Calculated properties

According to r2SCAN meta-GGA, NiMn₃S₆ [R-3] (remark: doubtful) has a ΔHf of -0.8 eV atom⁻¹.
At the DFT-LDA level, Fe2S3 [P21/m] (remark: doubtful: it includes the strain energy of another functional's geometry) shows a ΔHf of -0.7 eV atom⁻¹.
According to LAK, W₇Ta [Immm] (remark: doubtful: it includes the strain energy of another functional's geometry) has a ΔHf of 0.0 eV atom⁻¹.
According to DFT (PBEsol), NiIrZr₂ [Amm2] has a ΔHf of -0.7 eV atom⁻¹.
According to DFT (PBEsol), Cu₈Au [I4/mmm] has a ΔHf of 0.0 eV atom⁻¹.
At the DFT-LDA level, Cr3Pd [Pm-3n] (remark: doubtful: it includes the strain energy of another functional's geometry) shows a ΔHf of 0.2 eV atom⁻¹.
According to RPA@r2SCAN, AuAgRb₂H₆ [I4/mmm] (remark: doubtful: it includes the strain energy of another functional's geometry) has a ΔHf of -0.1 eV atom⁻¹.
According to N12, Pd₂Co₃Fe₃ [Fmmm] (remark: doubtful: it includes the strain energy of another functional's geometry) has a ΔHf of 0.1 eV atom⁻¹.
According to r2SCAN+rVV10, Sb₃S₄ [C2/m] has a ΔHf of -0.2 eV atom⁻¹.
According to SCAN, NbCsCl₆ [F-43m] has a ΔHf of -1.8 eV atom⁻¹.
According to DFT (PBEsol), InAgCoMg [P-42m] has a ΔHf of 0.0 eV atom⁻¹.
According to rev-vdW-DF2, MgSrPF [P4/nmm] has a ΔHf of -2.2 eV atom⁻¹.
According to MS1, TiSnPtSe6 [P3m1] (remark: doubtful: it includes the strain energy of another functional's geometry) has a ΔHf of -0.6 eV atom⁻¹.
According to SCAN, Pt₂B [Pnnm] (remark: doubtful: it includes the strain energy of another functional's geometry) has a ΔHf of -0.3 eV atom⁻¹.
At the MACE-MPA-0 (machine-learned potential) level, ordered Mg₀.₅Hg₀.₅Se₀.₂₅Te₀.₇₅ [R3m] shows a ΔHf of -0.6 eV atom⁻¹.
According to HSE06 hybrid DFT, MgAg2SiTeSe3 [Cm] has a ΔHf of -0.6 eV atom⁻¹.
According to BEEF-vdW, Mn3Rh [P-4m2] (remark: doubtful: it includes the strain energy of another functional's geometry) has a ΔHf of 0.0 eV atom⁻¹.
According to HSE06 hybrid DFT, In₂Ta₃S₆ [R32] (remark: doubtful: it relaxed to a cell whose proportions differ from the given one's by over 8%) has a ΔHf of -1.1 eV atom⁻¹.
According to r2SCAN meta-GGA, PtZrO₄ [I4₁md] has a ΔHf of -2.1 eV atom⁻¹.
According to DFT-LDA, Sc2PdGa2 [P4/mbm] (remark: doubtful: it includes the strain energy of another functional's geometry) has a ΔHf of -0.8 eV atom⁻¹.
According to optB88-vdW, Pt₄ScMgGe₂ [Amm2] (remark: doubtful: it includes the strain energy of another functional's geometry) has a ΔHf of -0.8 eV atom⁻¹.
At the DFT (PBEsol) level, MnZnY₂O₆ [C2/m] (ferromagnetically ordered) shows a ΔHf of -2.7 eV atom⁻¹.
According to BEEF-vdW, BaRhBiO6 [P-31m] (remark: doubtful: it includes the strain energy of another functional's geometry) has a ΔHf of -1.3 eV atom⁻¹.
At the optB88-vdW level, SnAl₂SrBa₂O₉ [P-3m1] (remark: doubtful: it includes the strain energy of another functional's geometry) shows a ΔHf of -2.8 eV atom⁻¹.
At the PET-OMAD-S (machine-learned potential) level, AlCuIrNb [P-43m] shows a ΔHf of -0.4 eV atom⁻¹.
According to HSE06 hybrid DFT, SnCdBeO₄ [P-42c] has a ΔHf of -1.7 eV atom⁻¹.
According to MACE-MPA-0 (machine-learned potential), HfCdO₃ [R-3] has a ΔHf of -2.7 eV atom⁻¹.
According to r2SCAN meta-GGA, TaTiV5Pd [Immm] has a ΔHf of 0.0 eV atom⁻¹.
At the DFT (PBEsol) level, ZnLaGe [P6₃/mmc] shows a ΔHf of -0.7 eV atom⁻¹.
According to r2SCAN meta-GGA, Pd₆MnMg [I4mm] has a ΔHf of -0.4 eV atom⁻¹.
At the HSE06 hybrid DFT level, PtNbSTe₃ [P3m1] (remark: doubtful: it includes the strain energy of another functional's geometry) shows a ΔHf of -0.5 eV atom⁻¹.
At the HSE06+D3(BJ) level, C₆H₂₁GaN₃P [Cc] (remark: doubtful: the cell isn't fully relaxed) shows a ΔHf of -0.1 eV atom⁻¹.